ordered SnS₀.₇₅SeTe₀.₂₅ in Pm, neutral S antisite on the Sn site (next to 4 S and 2 Se), 24-atom cell, from the pure elements
functional: mBEEF
remark: doubtful: it includes the strain energy of another functional's geometry
defect formation energy: 2.9 eV